| Compound | Case | Theory | Remark | Result |
|---|---|---|---|---|
| gaseous Ir(EtCp)(cod) | name: (1,5-cyclooctadiene)(ethylcyclopentadienyl)iridium | ωB97X-D3(BJ) | - | Hirshfeld charge of the iridium atom 0.19 e; sum of Hirshfeld atomic charges over the ethylcyclopentadienyl ligand 0.01 e; Hirshfeld charge on the 1,5-cyclooctadiene ligand -0.20 e |
| gaseous SiF2Cl2 | - | PBE0-D3(BJ) | - | permanent dipole moment 0.69 D; ε_HOMO -9.94 eV; calculated energy difference between the LUMO and the HOMO 9.39 eV; ZPE correction to the electronic energy 26.0 kJ mol⁻¹; standard molar entropy at 298 K 323 J/(mol K); harmonic vibrational frequency of the most intense IR band 659 cm⁻¹ |
| gaseous IF6 | name: iodine hexafluoride | ωB97M-V//ωB97X-D3(BJ) | - | change in cation energy upon geometry optimization from the neutral structure -0.79 eV; energy change of the anion on relaxation from the neutral geometry -1.05 eV |
| Si0.5Ge0.5(100)-(2×1), with one H on each dimer atom | reaction Ge-H* + SiH3Me → Ge-SiH2Me* + H2 (SiH3Me = methylsilane), 1.22 nm² cell, gas at 10 Pa | transition-state theory on rev-vdW-DF2//r2SCAN+rVV10 | this method missed its lab check on sticking probabilities; one random arrangement of the alloy | log10 of the rate constant from the adsorbed state in s⁻¹ at 250 °C -4.2 |
| a-GaZnO (Ga:Zn = 5:1) | O atom (bonded to 3 Ga; 3.42 Å from the defect) (the lower in coupling of 2 such) at an O vacancy holding one H (charge +1; as H on metal; the missing O was bonded to 2 Ga and 1 Zn; nearest metals Ga at 1.9 Å, Ga at 2.0 Å, Ga at 3.2 Å, Ga at 3.3 Å and Zn at 3.5 Å) | LAK on r2SCAN geometries | such values missed their lab check; a learned potential made the glass | nuclear quadrupole coupling constant C_Q of ¹⁷O 5.07 MHz |
| a-GaZnO (Ga:Zn = 1:5) | Zn atom (bonded to 4 O at 1.92 to 2.06 Å), sample 1, generated by quenching, no defect introduced | r2SCAN with semicore states | such values missed their lab check; a learned potential made the glass | ⁶⁷Zn NQCC (C_Q) 25.2 MHz |
| adsorbed BH2OC(CH3)(CHC(CH3)(O)) on Cu(111) | - | rev-vdW-DF2 | - | longest intra-adsorbate C-C bond length 1.51 Å |
| aqueous [Pd(NH3)2(OH)(H2O)]⁺ | square planar, singlet | ωB97M-V/SMD//B3LYP-D4 with no outer waters | - | IAO-derived charge on the palladium atom 0.92 e; avg. IAO charge per bound NH3 0.28 e; net charge of the coordinated OH group in the intrinsic atomic orbital basis -0.65 e; intrinsic atomic orbital (IAO) charge of the aqua ligand 0.16 e; highest IAO charge on any H atom 0.443 e |
| ZrF4 (β polymorph), (100) surface | ligand transfer F* + SiHCl(CH3)2 → Cl* + SiHF(CH3)2, which hands Cl to a top Zr atom (originally bonded to 6 F), surface unit cell of 1.54 nm² | HSE06-D3(BJ)//r2SCAN+rVV10 | r2SCAN+rVV10 missed its lab check on barriers | forward activation barrier starting from the adsorbed reactant 0.88 eV; saddle-point energy relative to the separated reactants -0.02 eV; reverse activation barrier relative to the adsorbed products 0.91 eV; max_(i<j) (Ej − Ei) along the reaction path, including desorption 0.88 eV |
| CH3 adsorbed on Al/Ni-terminated NiAl(110) | - | detailed balance with unit sticking on rev-vdW-DF2 | this method missed its lab check on binding energies | desorption rate constant at 200 °C, log10(k/s⁻¹) -0.5; desorption rate constant at 300 °C, log10(k/s⁻¹) 2.4; desorption rate constant at 400 °C, log10(k/s⁻¹) 4.4 |
| gas-phase ion-pair formation e⁻ + MoPhCl5 → MoCl5⁻ + Ph⁺ + e⁻ | - | ωB97M-V//ωB97X-D3(BJ) | not checked against measurements; far from the other functionals | thermochemical reaction threshold ΔE(0 K) 4.31 eV |
| hydroxylated monoclinic ZrO2(-111) with 4.5 bridging OH nm⁻² | reaction butanal → C4H7O* + H* (as an enolate), 1.33 nm² surface unit cell | optB88-vdW//r2SCAN+rVV10 | r2SCAN+rVV10 missed its lab check on barriers; includes a rearrangement of the surface | ETS − EIS, with the adsorbed state as initial state (IS) 0.58 eV |
| amorphous In-Ga-Zn oxide (In:Ga:Zn = 1:3:2) | O atom (bonded to 1 Ga and 2 Zn; 3.28 Å from the defect) at an O vacancy holding one H (charge +1; as H on metal; the missing O was bonded to 1 In, 1 Ga and 1 Zn; nearest metals Zn at 1.7 Å, Ga at 2.0 Å, In at 2.6 Å, Ga at 3.1 Å and Ga at 3.2 Å) | LAK on r2SCAN geometries | such values missed their lab check; a learned potential made the glass | nuclear quadrupole coupling constant C_Q of ¹⁷O -3.27 MHz |
| thermal ALD of Rh on Rh(111) from Rh(acac)(CO)2, then chd | doses: 10 Pa for 2 s then 100 Pa for 10 s, with 5 s purges, acac: acetylacetonate, chd: 1,3-cyclohexadiene | a mean-field microkinetic model on optB88-vdW//rev-vdW-DF2 (worse than guessing on published processes) | this model missed its lab check; the model has no sink for the precursor's carbon, so any that stays limits growth; no growth of Rh, with solid C favoured; that may be false, as this functional puts deposition too far uphill; a gap in growth may be false, as a full layer can jam in the model | net GPC (Rh, 300 °C) 0.00 atoms/nm²; net GPC (Rh, 400 °C) 0.00 atoms/nm² |
| a-SiO2 (4.1 OH/nm²) | reaction [CHO2]* + HfCl4 → Cl* + [CHO2]HfCl3 at a full inhibitor layer of HCOOH (bound by HCOOH + OH* → CHO2* + H2O; 4.1 per nm²), less one molecule per cell,, 1.45 nm² supercell, gas pressure 10 Pa | transition-state theory on rev-vdW-DF2//r2SCAN+rVV10 | not checked against measurements; an unconfirmed saddle; one patch of a glass that a learned potential made; the slab has a lower form; with estimated vibrations | log10 of the rate constant from the adsorbed state in s⁻¹ at 250 °C 5.5 |
| pristine Mo(110) | reaction [C4H9S]* + Mo(NMe2)4 → NMe2* + [C4H9S]Mo(NMe2)3 (Mo(NMe2)4 = tetrakis(dimethylamido)molybdenum) at a full inhibitor layer of butanethiol (bound by BuSH → C4H9S* + ½ H2; 5.9 per nm²), 1.54 nm² surface unit cell | rev-vdW-DF2//r2SCAN+rVV10 | not checked against measurements; an inhibitor lifts off the surface, over an unknown barrier; from a constrained structure, not a true saddle | ΔE‡ relative to the separated reactants 6.84 eV; ETS − EIS, with the adsorbed state as initial state (IS) 7.25 eV |